HSE06 gives Li2MgCd3Sc2Te8 (space group C2) (remark: doubtful: it includes the strain energy of another functional's geometry) an energy of mixing from LiCd2ScTe4 and LiMg2ScTe4 in the I-42m structure of 0.076 meV/atom.